{"compound": "Ni4YAs2", "space_group": "P42/mnm", "system": "r²SCAN geometry", "method": "r²SCAN + Boltzmann transport with a constant mean free path", "remark": "not checked against measurements", "orbital magnetoresistance with the field perpendicular to the current (three-axis average, field × mean free path = 100 T nm) [%]": 3.3, "orbital magnetoresistance with the field perpendicular to the current (three-axis average, field × mean free path = 1000 T nm) [%]": 58, "three-axis-averaged longitudinal orbital magnetoresistance at Bλ = 100 T·nm [%]": 1.7, "three-axis-averaged longitudinal orbital magnetoresistance at Bλ = 1000 T·nm [%]": 24}
{"compound": "L11 CuPt", "space_group": "R-3m", "system": "r²SCAN geometry", "method": "r²SCAN with spin–orbit coupling + Boltzmann transport with a constant mean free path", "remark": "not checked against measurements", "orbital magnetoresistance with the field perpendicular to the current (three-axis average, field × mean free path = 100 T nm) [%]": 0.52, "orbital magnetoresistance with the field perpendicular to the current (three-axis average, field × mean free path = 1000 T nm) [%]": 19, "three-axis-averaged longitudinal orbital magnetoresistance at Bλ = 100 T·nm [%]": 0.085, "three-axis-averaged longitudinal orbital magnetoresistance at Bλ = 1000 T·nm [%]": 3.2}
{"compound": "Ga2PdLu", "space_group": "Cmcm", "system": "r2SCAN-optimized geometry with lattice parameters a < c < b", "method": "r²SCAN + Boltzmann transport with a constant mean free path", "remark": "not checked against measurements", "orbital magnetoresistance with the field perpendicular to the current (three-axis average, field × mean free path = 100 T nm) [%]": 0.94, "orbital magnetoresistance with the field perpendicular to the current (three-axis average, field × mean free path = 1000 T nm) [%]": 27, "three-axis-averaged longitudinal orbital magnetoresistance at Bλ = 100 T·nm [%]": 0.37, "three-axis-averaged longitudinal orbital magnetoresistance at Bλ = 1000 T·nm [%]": 11}
{"compound": "AgPt5Si", "space_group": "P4/mmm", "system": "r²SCAN geometry", "method": "PBEsol + Boltzmann transport with a constant mean free path", "remark": "not checked against measurements", "orbital magnetoresistance with the field perpendicular to the current (three-axis average, field × mean free path = 100 T nm) [%]": 3.2, "orbital magnetoresistance with the field perpendicular to the current (three-axis average, field × mean free path = 1000 T nm) [%]": 59, "three-axis-averaged longitudinal orbital magnetoresistance at Bλ = 100 T·nm [%]": 1.4, "three-axis-averaged longitudinal orbital magnetoresistance at Bλ = 1000 T·nm [%]": 22}
{"compound": "La2Te5", "space_group": "Cmcm", "system": "r2SCAN-optimized geometry with lattice parameters a < c < b", "method": "PBEsol + Boltzmann transport with a constant mean free path", "remark": "not checked against measurements; without dispersion, so weakly bound layers or chains may lie too far apart", "orbital magnetoresistance with the field perpendicular to the current (three-axis average, field × mean free path = 100 T nm) [%]": 3.4, "orbital magnetoresistance with the field perpendicular to the current (three-axis average, field × mean free path = 1000 T nm) [%]": 200, "three-axis-averaged longitudinal orbital magnetoresistance at Bλ = 100 T·nm [%]": 3.8, "three-axis-averaged longitudinal orbital magnetoresistance at Bλ = 1000 T·nm [%]": 19}
{"compound": "CaNiGeH", "space_group": "P4/nmm", "system": "r2SCAN structure", "method": "PBEsol + Boltzmann transport with a constant mean free path", "remark": "not checked against measurements", "orbital magnetoresistance with the field perpendicular to the current (three-axis average, field × mean free path = 100 T nm) [%]": 0.97, "orbital magnetoresistance with the field perpendicular to the current (three-axis average, field × mean free path = 1000 T nm) [%]": 38, "three-axis-averaged longitudinal orbital magnetoresistance at Bλ = 100 T·nm [%]": 0.17, "three-axis-averaged longitudinal orbital magnetoresistance at Bλ = 1000 T·nm [%]": 2.8}
{"compound": "Ga8Cu3Lu3", "space_group": "Immm", "system": "relaxed using the r2SCAN functional, a the shortest axis and c the longest", "method": "HSE06 + Boltzmann transport with a constant mean free path", "remark": "not checked against measurements", "orbital magnetoresistance with the field perpendicular to the current (three-axis average, field × mean free path = 100 T nm) [%]": 4.0, "orbital magnetoresistance with the field perpendicular to the current (three-axis average, field × mean free path = 1000 T nm) [%]": 77, "three-axis-averaged longitudinal orbital magnetoresistance at Bλ = 100 T·nm [%]": 1.7, "three-axis-averaged longitudinal orbital magnetoresistance at Bλ = 1000 T·nm [%]": 27}
{"compound": "Tl3Lu", "space_group": "Pm-3m", "system": "r²SCAN geometry", "method": "r²SCAN with spin–orbit coupling + Boltzmann transport with a constant mean free path", "remark": "not checked against measurements", "orbital magnetoresistance with the field perpendicular to the current (three-axis average, field × mean free path = 100 T nm) [%]": 2.3, "orbital magnetoresistance with the field perpendicular to the current (three-axis average, field × mean free path = 1000 T nm) [%]": 47, "three-axis-averaged longitudinal orbital magnetoresistance at Bλ = 100 T·nm [%]": 1.4, "three-axis-averaged longitudinal orbital magnetoresistance at Bλ = 1000 T·nm [%]": 30}
{"compound": "trinickel boride (Ni3B)", "space_group": "Pnma", "system": "r2SCAN-relaxed structure, c < a < b", "method": "PBEsol + Boltzmann transport with a constant mean free path", "remark": "not checked against measurements", "orbital magnetoresistance with the field perpendicular to the current (three-axis average, field × mean free path = 100 T nm) [%]": 2.0, "orbital magnetoresistance with the field perpendicular to the current (three-axis average, field × mean free path = 1000 T nm) [%]": 41, "three-axis-averaged longitudinal orbital magnetoresistance at Bλ = 100 T·nm [%]": 1.1, "three-axis-averaged longitudinal orbital magnetoresistance at Bλ = 1000 T·nm [%]": 22}
{"compound": "gamma-zirconium monohydride", "system": "r²SCAN geometry", "method": "r²SCAN with spin–orbit coupling + Boltzmann transport with a constant mean free path", "remark": "not checked against measurements", "orbital magnetoresistance with the field perpendicular to the current (three-axis average, field × mean free path = 100 T nm) [%]": 1.1, "orbital magnetoresistance with the field perpendicular to the current (three-axis average, field × mean free path = 1000 T nm) [%]": 38, "three-axis-averaged longitudinal orbital magnetoresistance at Bλ = 100 T·nm [%]": 0.19, "three-axis-averaged longitudinal orbital magnetoresistance at Bλ = 1000 T·nm [%]": 5.5}
{"compound": "iridium ditelluride (IrTe2)", "space_group": "C2", "system": "geometry optimized at the r²SCAN level, axis convention b < a < c", "method": "HSE06 + Boltzmann transport with a constant mean free path", "remark": "not checked against measurements; without dispersion, so weakly bound layers or chains may lie too far apart", "orbital magnetoresistance with the field perpendicular to the current (three-axis average, field × mean free path = 100 T nm) [%]": 4.0, "orbital magnetoresistance with the field perpendicular to the current (three-axis average, field × mean free path = 1000 T nm) [%]": 150, "three-axis-averaged longitudinal orbital magnetoresistance at Bλ = 100 T·nm [%]": 2.4, "three-axis-averaged longitudinal orbital magnetoresistance at Bλ = 1000 T·nm [%]": 38}
{"compound": "Sn7La3", "space_group": "Cmmm", "system": "r2SCAN-optimized geometry with lattice parameters a < c < b", "method": "r²SCAN with spin–orbit coupling + Boltzmann transport with a constant mean free path", "remark": "not checked against measurements", "orbital magnetoresistance with the field perpendicular to the current (three-axis average, field × mean free path = 100 T nm) [%]": 5.9, "orbital magnetoresistance with the field perpendicular to the current (three-axis average, field × mean free path = 1000 T nm) [%]": 120, "three-axis-averaged longitudinal orbital magnetoresistance at Bλ = 100 T·nm [%]": 2.8, "three-axis-averaged longitudinal orbital magnetoresistance at Bλ = 1000 T·nm [%]": 37}
{"compound": "Pt2LaGe2", "space_group": "P4/nmm", "system": "r²SCAN geometry", "method": "HSE06 + Boltzmann transport with a constant mean free path", "remark": "not checked against measurements", "orbital magnetoresistance with the field perpendicular to the current (three-axis average, field × mean free path = 100 T nm) [%]": 1.9, "orbital magnetoresistance with the field perpendicular to the current (three-axis average, field × mean free path = 1000 T nm) [%]": 51, "three-axis-averaged longitudinal orbital magnetoresistance at Bλ = 100 T·nm [%]": 0.63, "three-axis-averaged longitudinal orbital magnetoresistance at Bλ = 1000 T·nm [%]": 13}
{"compound": "CuIrB", "space_group": "Fdd2", "system": "r2SCAN-relaxed structure, c < a < b", "method": "PBEsol + Boltzmann transport with a constant mean free path", "remark": "not checked against measurements", "orbital magnetoresistance with the field perpendicular to the current (three-axis average, field × mean free path = 100 T nm) [%]": 2.6, "orbital magnetoresistance with the field perpendicular to the current (three-axis average, field × mean free path = 1000 T nm) [%]": 69, "three-axis-averaged longitudinal orbital magnetoresistance at Bλ = 100 T·nm [%]": 1.2, "three-axis-averaged longitudinal orbital magnetoresistance at Bλ = 1000 T·nm [%]": 21}
{"compound": "ReLu2C2", "space_group": "Pnma", "system": "geometry optimized at the r²SCAN level, axis convention b < a < c", "method": "LAK + Boltzmann transport with a constant mean free path", "remark": "not checked against measurements", "orbital magnetoresistance with the field perpendicular to the current (three-axis average, field × mean free path = 100 T nm) [%]": 1.2, "orbital magnetoresistance with the field perpendicular to the current (three-axis average, field × mean free path = 1000 T nm) [%]": 33, "three-axis-averaged longitudinal orbital magnetoresistance at Bλ = 100 T·nm [%]": 0.57, "three-axis-averaged longitudinal orbital magnetoresistance at Bλ = 1000 T·nm [%]": 16}
{"compound": "TlMg2Li", "space_group": "Fm-3m", "system": "r²SCAN geometry", "method": "LAK + Boltzmann transport with a constant mean free path", "remark": "not checked against measurements; the lattice has imaginary phonons at 295 K in one or more functionals", "orbital magnetoresistance with the field perpendicular to the current (three-axis average, field × mean free path = 100 T nm) [%]": 2.6, "orbital magnetoresistance with the field perpendicular to the current (three-axis average, field × mean free path = 1000 T nm) [%]": 75, "three-axis-averaged longitudinal orbital magnetoresistance at Bλ = 100 T·nm [%]": 1.6, "three-axis-averaged longitudinal orbital magnetoresistance at Bλ = 1000 T·nm [%]": 32}
{"compound": "Sc5Pt9Si7", "space_group": "P-6", "system": "r2SCAN structure", "method": "HSE06 + Boltzmann transport with a constant mean free path", "remark": "not checked against measurements", "orbital magnetoresistance with the field perpendicular to the current (three-axis average, field × mean free path = 100 T nm) [%]": 1.1, "orbital magnetoresistance with the field perpendicular to the current (three-axis average, field × mean free path = 1000 T nm) [%]": 51, "three-axis-averaged longitudinal orbital magnetoresistance at Bλ = 100 T·nm [%]": 0.59, "three-axis-averaged longitudinal orbital magnetoresistance at Bλ = 1000 T·nm [%]": 24}
{"compound": "Bi4I", "space_group": "C2/m", "system": "r2SCAN-optimized geometry with lattice parameters b < c < a", "method": "PBEsol + Boltzmann transport with a constant mean free path", "remark": "not checked against measurements; without dispersion, so weakly bound layers or chains may lie too far apart", "orbital magnetoresistance with the field perpendicular to the current (three-axis average, field × mean free path = 100 T nm) [%]": 6.1, "orbital magnetoresistance with the field perpendicular to the current (three-axis average, field × mean free path = 1000 T nm) [%]": 120, "three-axis-averaged longitudinal orbital magnetoresistance at Bλ = 100 T·nm [%]": 4.0, "three-axis-averaged longitudinal orbital magnetoresistance at Bλ = 1000 T·nm [%]": 62}
{"compound": "Cs5Hg19", "space_group": "I4/m", "system": "r2SCAN structure", "method": "LAK + Boltzmann transport with a constant mean free path", "remark": "not checked against measurements", "orbital magnetoresistance with the field perpendicular to the current (three-axis average, field × mean free path = 100 T nm) [%]": 6.8, "orbital magnetoresistance with the field perpendicular to the current (three-axis average, field × mean free path = 1000 T nm) [%]": 100, "three-axis-averaged longitudinal orbital magnetoresistance at Bλ = 100 T·nm [%]": 2.6, "three-axis-averaged longitudinal orbital magnetoresistance at Bλ = 1000 T·nm [%]": 28}
{"compound": "C40 Sn2Hf", "system": "r²SCAN geometry", "method": "PBEsol + Boltzmann transport with a constant mean free path", "remark": "not checked against measurements", "orbital magnetoresistance with the field perpendicular to the current (three-axis average, field × mean free path = 100 T nm) [%]": 1.1, "orbital magnetoresistance with the field perpendicular to the current (three-axis average, field × mean free path = 1000 T nm) [%]": 43, "three-axis-averaged longitudinal orbital magnetoresistance at Bλ = 100 T·nm [%]": 0.74, "three-axis-averaged longitudinal orbital magnetoresistance at Bλ = 1000 T·nm [%]": 20}
{"compound": "HgBa", "space_group": "Pm-3m", "system": "r²SCAN geometry", "method": "r²SCAN + Boltzmann transport with a constant mean free path", "remark": "not checked against measurements", "orbital magnetoresistance with the field perpendicular to the current (three-axis average, field × mean free path = 100 T nm) [%]": 0.36, "orbital magnetoresistance with the field perpendicular to the current (three-axis average, field × mean free path = 1000 T nm) [%]": 23, "three-axis-averaged longitudinal orbital magnetoresistance at Bλ = 100 T·nm [%]": 0.051, "three-axis-averaged longitudinal orbital magnetoresistance at Bλ = 1000 T·nm [%]": 2.0}
{"compound": "NaSn5", "space_group": "P-421m", "system": "r2SCAN structure", "method": "LAK + Boltzmann transport with a constant mean free path", "remark": "not checked against measurements", "orbital magnetoresistance with the field perpendicular to the current (three-axis average, field × mean free path = 100 T nm) [%]": 3.4, "orbital magnetoresistance with the field perpendicular to the current (three-axis average, field × mean free path = 1000 T nm) [%]": 140, "three-axis-averaged longitudinal orbital magnetoresistance at Bλ = 100 T·nm [%]": 0.95, "three-axis-averaged longitudinal orbital magnetoresistance at Bλ = 1000 T·nm [%]": 17}
{"compound": "PtTiSi", "space_group": "Pnma", "system": "geometry optimized at the r²SCAN level, axis convention b < a < c", "method": "PBEsol + Boltzmann transport with a constant mean free path", "remark": "not checked against measurements", "orbital magnetoresistance with the field perpendicular to the current (three-axis average, field × mean free path = 100 T nm) [%]": 3.7, "orbital magnetoresistance with the field perpendicular to the current (three-axis average, field × mean free path = 1000 T nm) [%]": 140, "three-axis-averaged longitudinal orbital magnetoresistance at Bλ = 100 T·nm [%]": 0.85, "three-axis-averaged longitudinal orbital magnetoresistance at Bλ = 1000 T·nm [%]": 16}
{"compound": "LiYCu2P2", "space_group": "P-3m1", "system": "r2SCAN structure", "method": "r²SCAN + Boltzmann transport with a constant mean free path", "remark": "not checked against measurements", "orbital magnetoresistance with the field perpendicular to the current (three-axis average, field × mean free path = 100 T nm) [%]": 2.2, "orbital magnetoresistance with the field perpendicular to the current (three-axis average, field × mean free path = 1000 T nm) [%]": 110, "three-axis-averaged longitudinal orbital magnetoresistance at Bλ = 100 T·nm [%]": 0.84, "three-axis-averaged longitudinal orbital magnetoresistance at Bλ = 1000 T·nm [%]": 26}